DFT results

solid Zn4(C5H9O2)4(Et)4 (C5H9O2 has SMILES [O-]CC1CCCO1), molecular crystal, space group I41/a, 2 formula units per primitive cell
functional: rev-vdW-DF2
d_avg(Zn–C): 1.969 Å
d_avg(Zn–O): 2.115 Å
shortest intermolecular d(H···H): 2.06 Å
intermolecular d_min(C···H): 2.81 Å
shortest intermolecular d(C···C): 3.75 Å